At the r2SCAN level, the undoped Σ9 (221)[1-10] symmetric-tilt GB of fcc Au (76-site bicrystal, 5.8 Å wide at its narrowest, GBs every 13 Å, 450 eV basis cutoff, strained along the GB normal at 0 K with lateral lattice constants fixed, ε = 0 at the pristine bicrystal length, positive = tensile) shows a normal stress (at 12% strain) of 7.0 GPa, a normal stress (at 15% strain) of 7.3 GPa and a normal stress (at 18% strain) of 7.3 GPa.

According to RPBE on rescaled rev-vdW-DF2 geometries, H migration (outward) at RuAl(100) (Al termination) (7 H adatoms per cell (9.8 per nm²), the least tightly bound one going from its lowest-energy absorbed state 2.15–4.3 Å deep to the lowest-energy one up to 2.15 Å deep, the rest staying on the surface) (remark: not checked against measurements; not the effective barrier, as the route passes a lower minimum that would trap the atom) has an energy of the saddle point relative to the starting site (without zero-point energy) of 0.28 eV.